Q: What does RPBE//r²SCAN+rVV10 give for the reaction H(surface) + HI(g) → I(surface) + H2(g) on Si(100)-(2×1) passivated with one H per dimer atom, in which 6.8 H/nm² have been swapped for I (1.18 nm² cell) (remark: r2SCAN+rVV10 missed its lab check on metals)?
A: The average reaction energy from zero to this coverage is -0.38 eV and the average reaction energy from 5.1 per nm² to this coverage is 0.11 eV.

Q: What does RPA@PBEsol//r²SCAN+rVV10 give for the reaction HF(g) → HF(surface, split or whole) on rearranged form of bare monoclinic HfO2(001), after adsorbing 5.7 HF per nm² (1.05 nm² cell) (remark: not checked against measurements; a rebuilt layer, which a real surface needn't reach)?
A: The average reaction energy from zero to this coverage is -2.04 eV.

Task: estimate the rev-vdW-DF2//r²SCAN+rVV10 result for the reaction HCl(g) → Cl(surface) + 1/2 H2(g) on initially bare Al(111), after adsorbing 10.9 Cl per nm² (0.83 nm² cell) (remark: r2SCAN+rVV10 missed its lab check; a rebuilt layer, which a real surface needn't reach).
Answer: average reaction energy from zero to this coverage -1.34 eV

Q: What does rev-vdW-DF2//r²SCAN+rVV10 give for the reaction N(surface) + 3/2 Cl2(g) → 3 Cl(surface) + 1/2 N2(g) on rearranged bare (0001) surface of β-Si3N4 after chlorine replaces 2.0 nitrogen atoms per square nanometer in a ratio of 3 Cl to one N (1.50 nm² cell) (remark: not checked against measurements; a rebuilt layer, which a real surface needn't reach; its edge-sharing tetrahedra may be unusually reactive)?
A: The average reaction energy from zero to this coverage is -8.71 eV.

Q: What does r²SCAN+rVV10 give for the reaction 1/2 Cl2(g) → Cl(surface) on Cu(111) slab, initially bare, with Cl surface coverage of 13.7 atoms per square nanometre (0.66 nm² cell) (remark: this method missed its lab check; a rebuilt layer, which a real surface needn't reach)?
A: The average reaction energy from zero to this coverage is -1.63 eV and the average reaction energy from 9.1 per nm² to this coverage is -1.04 eV.